{"compound": "Cu2HgSiTe3Se", "space_group": "Cm", "system": "Eu on Hg's site, in the growth that favours it most", "method": "r2SCAN+rVV10 with HSE06 band edges", "formation energy with Fermi level in mid gap [eV]": 1.49}
{"compound": "gallium(II) selenide", "space_group": "P-6m2, no. 187", "system": "hole self-trapping", "method": "r2SCAN+rVV10", "remark": "no self-trapped carrier was found", "trapping energy [eV]": 0.00}
{"compound": "Ti0.767Hf0.233N", "space_group": "Fm-3m, no. 225", "system": "chemically disordered alloy", "method": "r2SCAN", "volume [Å³ per atom]": 10.1}
{"compound": "zinc-blende ZnSe", "space_group": "F-43m", "system": "In on Zn's site next to a vacancy of Zn", "method": "r2SCAN", "lowest energy found relative to the nearest pair (charge -1, 5.67 Å apart) [eV]": 0.24}